DFT results

crystal & symmetry & case & theory & remark & ¹⁷O NQCC [MHz] & Voronoi spin population of the atom [electrons] \\
\hline
monoclinic ZrO2 & P21/c & La on Zr's site next to La on Zr's site, charge -1, spin 1/2, about C1 symmetry, nucleus: O with 3 Zr at 2.05 to 2.18 Å, 2.84 Å from the atom with the most spin & r2SCAN on HSE06 geometries & this charge is never the stable one & 1.10 & 0.035 \\